DFT results

InScY2O6 [#148] by r²SCAN => mean electron effective mass 0.46 m_e
GaInZn2MgO6 [#6] by mBJ => mean electron effective mass 0.38 m_e
scheelite-type WPbO4, uniaxial strain ∥ [001]: +1% by GGA-PBEsol => mean electron effective mass 0.97 m_e
NbNaO3 [#99], [001]–[110] shear strain: +3.6% by DFT-LDA => mean electron effective mass 0.44 m_e